4H-CSi, (Be_Si–O_i) defect complex, 4H polytype, charge -1, spin 1/2, on the quasi-cubic site of Si, about Cs symmetry, nucleus: Be with 1 O at 1.78 Å and 3 C at 1.82 to 1.92 Å, part of the defect, 2.47 Å from the atom with the most spin by r²SCAN on HSE06 geometries => isotropic ⁹Be HFCC a_iso -1.02 MHz, axial component b of the beryllium-9 hyperfine tensor (A∥ = A_iso + 2b) -0.62 MHz, e²qQ/h (⁹Be) 1.35 MHz, atomic spin population (Voronoi partitioning) 0.004 electrons